formula & case & functional & remark & result \\
\hline
PF adsorbate on the mixed molybdenum/nitrogen termination of beta-Mo$_2$N(001) & - & rev-vdW-DF2 & this method missed its lab check; some starts fell apart, so it may be short-lived & formation energy referenced to gas-phase HF, PH$_3$ and H$_2$ -2.78 eV \\
amorphous SiO2 with 4.1 OH per nm² & reaction O-H* + HfCp(NMe2)3 → O-Hf(C5H5)(NMe2)2* + HNMe2 (HfCp(NMe2)3 = (cyclopentadienyl)tris(dimethylamido)hafnium) at a full inhibitor layer of benzotriazole (bound by benzotriazole + OH* → C6H4N3* + H2O; 2.1 per nm²), less one molecule per cell,, 1.45 nm² cell & optB88-vdW//r2SCAN+rVV10 & not checked against measurements; from a constrained structure, not a true saddle; one patch of a glass that a learned potential made; the reference layer relaxed to a lower form; the slab has a lower form & transition-state level, with the zero of energy at the separated reactants -1.27 eV; TS energy on the inhibited surface relative to that on the uninhibited surface, each at its best site 0.63 eV \\
monoclinic (P21/c) HfO2 with Ce on 12.5% of the cation sites & stress-free, one quasi-random Hf28Ce4O64 cell & LDA & - & shortest lattice parameter of the pseudocubic cell 5.116 Å; second-longest pseudocubic lattice parameter 5.179 Å; longest edge of the pseudocubic cell 5.265 Å \\
gas-phase ion-pair dissociation e⁻ + CHFBrI → CFBrI⁺ + H⁻ + e⁻ & - & PBE0-D3(BJ)//ωB97X-D3(BJ) & not checked against measurements & thermochemical threshold at 0 K 11.14 eV \\
clean 2×1-reconstructed Si(001) surface & band of the Si-H stretch of SiH bonded to Ge and two Si (one mode per cell) at the reacting site after the step Si2H6(g) → Si2H5* + H* (at the two atoms of one dimer (bare Si and bare Ge)), 2.4 nm² surface cell & r2SCAN+rVV10 & the product may have lower forms & harmonic frequency 2156 cm-1; Morse-estimated fundamental ν$_{01}$ 2075 cm-1; harmonic frequency ω of the deuterated analog (D for H) 1551 cm-1 \\
amorphous ternary oxide containing gallium and zinc in a mole ratio of 2 to 1 & Ga atom (with a share of the trapped electrons; neighbours O at 1.84, 1.88 and 2.00 Å; nearest metal Zn at 2.49 Å; 2.49 Å from the defect) at interstitial H (charge -1; as a hydroxyl; nearest metals Ga at 2.5 Å, Ga at 2.5 Å, Zn at 2.6 Å, Zn at 2.7 Å and Ga at 3.1 Å) & r2SCAN & a learned potential made the glass; metals trap two of the electrons, and in HSE06 such forms are almost never as stable as charge +1; includes a lasting rearrangement of the glass & additional s electron count in the atom's sphere compared with its defect-free value 0.08 \\
the reaction CHOH* → COH* + H* on Mo(111) & - & harmonic transition-state theory on RPBE//rev-vdW-DF2 & - & base-10 logarithm of the forward reaction rate constant in s⁻¹ at 200 °C 9.0; base-10 logarithm of the forward reaction rate constant in s⁻¹ at 300 °C 9.8; base-10 logarithm of the forward reaction rate constant in s⁻¹ at 400 °C 10.3; log10(k$_{rev}$/s⁻¹) at 300 °C, per site at unit coverages 5.2 \\
an adatom of Au on free-standing monolayer MoS2 (2H) under 2% biaxial tension & - & r2SCAN+rVV10+SOC & such values missed their lab check & (1+/0) defect level above the top of the valence band 0.29 eV; donor ionization energy (1+/0) 1.00 eV; (+1/0) charge transition level relative to the vacuum level -5.72 eV; acceptor ionization energy (0/1−) 1.65 eV; (0/1−) defect level below the bottom of the conduction band -0.36 eV; (0/-1) charge transition level relative to the vacuum level -4.36 eV \\
amorphous-phase InGaZnO$_4$ & Ga atom (bonded to 4 O; 3.72 Å from the defect) at an O vacancy holding one H (charge +1; as H on metal; the missing O was bonded to 1 Ga and 2 Zn; nearest metals Zn at 1.8 Å, Zn at 2.6 Å, Ga at 3.5 Å, Zn at 3.6 Å and Zn at 3.6 Å) & r2SCAN & not checked against measurements; a learned potential made the glass; includes a lasting rearrangement of the glass; without the cell's charged background, about 0.2 eV higher per unit of positive charge; with the core hole its sign may differ & Ga 1s XPS binding energy shift (initial-state approximation) referenced to the mean of all Ga sites in the defect-free film 0.06 eV; defect-induced initial-state shift in the Ga 1s binding energy of the same atom -0.19 eV \\
β-Si$_3$N$_4$(0001) terminated with 6.0 NH$_2$ and 6.0 NH groups per nm² & reaction N-H* + SiH2I2 → N-SiHI2* + H2 (first ligand exchange), cell area 1.50 nm² & HSE06-D3(BJ)//r2SCAN+rVV10 & not checked against measurements & adsorption energy prior to reaction (negative values indicate binding) -0.88 eV; reaction energy with reactants and products at infinite separation -1.20 eV; net energy change for adsorption plus surface reaction, starting from separated reactants and excluding product desorption -1.28 eV; E$_{des}$ of the gas-phase product 0.08 eV \\
rutile TiO2 with 1 Ge for Ti in 8 formula units & (101) film clamped to the lattice of SnO2, space group P1, the ideal rutile cell's axes & PBEsol & the same calculation in r2SCAN+rVV10 missed its lab check; the cell is polar, so this may be a frozen ferroelectric's response; r2SCAN+rVV10 missed a lab check of how strain shifts anatase's soft mode; undoped rutile TiO2 comes out much too soft & soft-mode frequency along the a axis 79 cm-1; frequency of the b-polarised soft phonon 79 cm-1; ω$_{soft}$ (E ∥ c) 125 cm-1; soft-mode fraction of the ionic dielectric constant along a 0.27; b-axis soft-mode contribution normalized to the b-axis ionic dielectric constant 0.12; soft-mode fraction of the ionic dielectric constant along c 0.10 \\
Ba-substituted polar orthorhombic HfO$_2$ with Ba on 3.12% of cation sites and 1.56% of the O sites vacant to compensate it & (001) film, +1% biaxial strain, Hf$_{31}$BaO$_{63}$ SQS cell, single domain, axis 1 = long axis, axis 3 ∥ P (fluorite reference) & PBEsol & not checked against measurements & stiffness matrix element C11 318 GPa; stiffness matrix element C22 353 GPa; stiffness matrix element C33 349 GPa; stiffness matrix element C23 111 GPa; stiffness matrix element C13 93 GPa; stiffness matrix element C12 111 GPa \\